{"compound": "LaRh₂PtB", "space_group": "P4/mmm", "system": "V_Pt[0], supercell size: 30 atoms, reference: pure elements", "method": "PET-OMAD-S (machine-learned potential)", "defect formation enthalpy ΔH_f [eV]": 0.54}
{"compound": "Sc₅IrPt₄", "space_group": "P4/mmm", "system": "V_Sc[0] (site 2 of 3), simulation box of 40 atoms", "method": "r2SCAN+D3(BJ)", "density of states within about 0.4 eV of the Fermi energy [states/eV per atom]": 0.536}